GeWSSe$_3$ [Pm, No. 6]
functional: r2SCAN+rVV10
mean distance d$_{avg}$ of the 6 nearest atoms from the Ge site: 2.592 angstrom

ordered CaGe$_2$Se$_{1.5}$S$_{1.5}$ [P2/m, No. 10]
functional: DFT (PBEsol)
mean distance d$_{avg}$ of the 6 nearest atoms from the Ge site: 2.765 angstrom

GeSnSTe [P21/m]
functional: DFT (PBEsol)
mean distance d$_{avg}$ of the 6 nearest atoms from the Ge site: 2.818 angstrom

GeSeS [P2/m, No. 10]
functional: r2SCAN meta-GGA
mean distance d$_{avg}$ of the 6 nearest atoms from the Ge site: 2.785 angstrom